{"formula": "amorphous InGaZnO4 of low density (5.24 g/cm³)", "case": "O atom (bonded to 1 In, 1 Ga and 2 Zn; 2.58 Å from the defect) at an O vacancy (charge +2; the missing O was bonded to 2 Ga and 1 Zn; nearest metals Zn at 1.7 Å, Ga at 2.6 Å, Ga at 2.8 Å, Ga at 3.6 Å and Ga at 3.7 Å)", "xc": "r²SCAN", "remark": "not checked against measurements; a learned potential made the glass; includes a lasting rearrangement of the glass; without the cell's charged background, about 0.2 eV higher per unit of positive charge; with the core hole its sign may differ", "initial-state oxygen 1s core-electron binding energy minus its mean value in the film without defects [eV]": 0.15, "defect-induced initial-state shift in the O 1s binding energy of the same atom [eV]": 0.18}
{"formula": "HfO2 (Pca2₁)", "case": "(001) film at +3% biaxial strain, single domain, axis 1 the long one and 3 along the polarization as counted from fluorite", "xc": "GGA-PBEsol", "remark": "not checked against measurements", "e33 [C/m²]": -2.41, "e31 [C/m²]": -3.92, "e32 [C/m²]": -2.13, "e15 [C/m²]": -0.81, "e24 [C/m²]": 0.32}
{"formula": "theta-alumina", "case": "Va_Al, in its lowest form at each charge", "xc": "HSE", "remark": "the supercell may bias an open shell's anisotropy; not checked against measurements", "defect level E(-1/-2) − E_v, hydrostatic strain with ΔV/V₀ = -1.5% [eV]": 1.871, "defect level E(-1/-2) − E_v, hydrostatic strain with ΔV/V₀ = +1.5% [eV]": 1.832, "(-1/-2) charge transition level above the VBM at -2% biaxial strain in the (001) plane [eV]": 1.739, "(-1/-2) charge transition level above the VBM at +2% biaxial strain in the (001) plane [eV]": 1.878, "defect level E(-1/-2) − E_v, uniaxially stressed along [100] to -1% strain [eV]": 1.901, "defect level E(-1/-2) − E_v, uniaxially stressed along [100] to +1% strain [eV]": 1.796}
{"formula": "H_O in a-InZnO (In:Zn = 5:1)", "case": "12 sampled sites that can trap electrons, Fermi level at the conduction band minimum", "xc": "HISS", "remark": "a learned potential made the glass; not checked against measurements", "fraction of sites for which q = +1 is the stable charge state [%]": 100}